Simulation summary

Compound & Case & Method & Remark & Adsorption energy per HCl relative to the bare film (negative if favorable) [eV] \\
\hline
a free-standing (100) film of 6 cation layers cut from antipolar orthorhombic (Pbca) HfO2 & indexed on a 10.0 × 5.2 × 5.0 Å cell, with 2 HCl taken up on each face per 26 Å² cell & PBEsol on r2SCAN+rVV10 geometries & not checked against measurements; the bare film is only metastable & -1.782 \\